{"formula": "CaInGe", "sg": "P-62m", "xc": "DFT-r2SCAN", "elastic modulus c11 [GPa]": 78.9, "elastic modulus c12 [GPa]": 39.8, "elastic modulus c13 [GPa]": 31.1, "elastic modulus c33 [GPa]": 85.1, "elastic modulus c44 [GPa]": 13.6}
{"formula": "HfNbO4", "sg": "Cmmm", "xc": "DFT-r2SCAN", "elastic modulus c11 [GPa]": 461, "elastic modulus c12 [GPa]": 28.2, "elastic modulus c13 [GPa]": 179, "elastic modulus c22 [GPa]": 430, "elastic modulus c23 [GPa]": 200, "elastic modulus c33 [GPa]": 375}
{"formula": "La5Ag4Al", "sg": "P4/mmm", "xc": "DFT-r2SCAN", "elastic modulus c11 [GPa]": 71.7, "elastic modulus c12 [GPa]": 41.3, "elastic modulus c13 [GPa]": 46.6, "elastic modulus c33 [GPa]": 72.5, "elastic modulus c44 [GPa]": 25.2, "elastic modulus c66 [GPa]": 29.1}
{"formula": "Mg5Zn", "sg": "P4/mmm", "xc": "DFT-r2SCAN", "elastic modulus c11 [GPa]": 65.1, "elastic modulus c12 [GPa]": 22.9, "elastic modulus c13 [GPa]": 41.4, "elastic modulus c33 [GPa]": 46.1, "elastic modulus c44 [GPa]": 30.3, "elastic modulus c66 [GPa]": 22.2}
{"formula": "BaAg6O4", "sg": "Pnna", "xc": "DFT-r2SCAN", "elastic modulus c44 [GPa]": 15.5, "elastic modulus c55 [GPa]": 11.8, "elastic modulus c66 [GPa]": 9.8}
{"formula": "VS3", "sg": "P21/m", "xc": "r²SCAN+rVV10", "elastic modulus c44 [GPa]": 21.7, "elastic modulus c55 [GPa]": 7.2, "elastic modulus c66 [GPa]": 32.2, "elastic modulus c15 [GPa]": -0.5, "elastic modulus c25 [GPa]": 0.7, "elastic modulus c35 [GPa]": 1.0}
{"formula": "MnGe2F6", "sg": "P21/c", "xc": "r²SCAN+U", "elastic modulus c46 [GPa]": 0.5}
{"formula": "TmCr2Si2", "sg": "I4/mmm", "xc": "DFT-r2SCAN", "elastic modulus c11 [GPa]": 158, "elastic modulus c12 [GPa]": 83.6, "elastic modulus c13 [GPa]": 58.2, "elastic modulus c33 [GPa]": 229, "elastic modulus c44 [GPa]": 87.7, "elastic modulus c66 [GPa]": 74.0}
{"formula": "BaTiNiP2", "sg": "I-4m2", "xc": "DFT-r2SCAN", "elastic modulus c11 [GPa]": 142, "elastic modulus c12 [GPa]": 50.9, "elastic modulus c13 [GPa]": 48.4, "elastic modulus c33 [GPa]": 108, "elastic modulus c44 [GPa]": 35.7, "elastic modulus c66 [GPa]": 49.6}
{"formula": "KInP", "sg": "C2/m", "xc": "r²SCAN+rVV10", "elastic modulus c44 [GPa]": 1.0, "elastic modulus c55 [GPa]": 18.4, "elastic modulus c66 [GPa]": 18.6, "elastic modulus c15 [GPa]": 0.9, "elastic modulus c25 [GPa]": -3.2, "elastic modulus c35 [GPa]": 0.0}
{"formula": "Ru6ZnAl5", "sg": "Immm", "xc": "DFT-r2SCAN", "elastic modulus c44 [GPa]": 140, "elastic modulus c55 [GPa]": 80.3, "elastic modulus c66 [GPa]": 140}
{"formula": "BaCu2Ge", "sg": "P63/mmc", "xc": "DFT-r2SCAN", "elastic modulus c11 [GPa]": 135, "elastic modulus c12 [GPa]": 52.9, "elastic modulus c13 [GPa]": 20.6, "elastic modulus c33 [GPa]": 94.4, "elastic modulus c44 [GPa]": 10.0}
{"formula": "Ba4Bi3O10", "sg": "I4/mmm", "xc": "DFT-r2SCAN", "elastic modulus c11 [GPa]": 204, "elastic modulus c12 [GPa]": 54.8, "elastic modulus c13 [GPa]": 64.7, "elastic modulus c33 [GPa]": 201, "elastic modulus c44 [GPa]": 46.5, "elastic modulus c66 [GPa]": 47.2}
{"formula": "Mg8Pd2In", "sg": "C2/m", "xc": "DFT-r2SCAN", "elastic modulus c44 [GPa]": 39.0, "elastic modulus c55 [GPa]": 16.2, "elastic modulus c66 [GPa]": 35.2, "elastic modulus c15 [GPa]": -5.3, "elastic modulus c25 [GPa]": 5.9, "elastic modulus c35 [GPa]": -0.4}
{"formula": "TaVO4", "sg": "P2/c", "xc": "r²SCAN+U", "elastic modulus c46 [GPa]": 14.8}
{"formula": "AlRhF6", "sg": "R-3", "xc": "DFT-r2SCAN", "elastic modulus c15 [GPa]": -17.4}